DFT results

MACE-MPA-0 (machine-learned potential) predicts that monoclinic tin lead germanide (SnPbGe10) (Cm) has a compression modulus of 60 GPa.